Simulation summary

- CuPdF6 [P-1]: r2SCAN atomic volume 12 Å³/atom
- La4Te3I2 [P-3m1]: vdW-DF3-opt2 atomic volume 36 Å³/atom
- Eu2(CO3)F2 [Fmm2]: r2SCAN (remark: the magnetic order is undecided) net magnetization 1.8 Bohr magnetons per atom
- MoFeSi [Pnma]: r2SCAN mass per unit volume 7.63 g cm⁻³, cohesive energy of the solid 5.29 eV/atom, D(EF) 0.516 per eV per atom
- ReO2 [Pbcn]: PBE bulk elastic modulus 278 GPa
- La2Co2Te [P63/mmc]: r2SCAN atomic volume 26 Å³/atom
- cubic barium metastannate: r2SCAN mass per unit volume 7.16 g cm⁻³, energy relative to competing phases -36 meV atom⁻¹, cohesive energy of the solid 5.23 eV/atom; vs expt.: density 7.24 g/cm³
- Li5Fe2Al3O10 [C2/m]: r2SCAN+U mass per unit volume 3.80 g cm⁻³, energy relative to competing phases 27 meV atom⁻¹
- Cs2NiO2 [R-3m]: r2SCAN theoretical minimum direct energy gap 2.34 eV
- TlF [P-43m]: r2SCAN+rVV10 net magnetization 0.0 Bohr magnetons per atom
- PbZrO4 [P2/c]: r2SCAN formation energy -2.3 eV/atom
- Na2SrCdAs2 [Pmc21]: r2SCAN net magnetization 0.0 Bohr magnetons per atom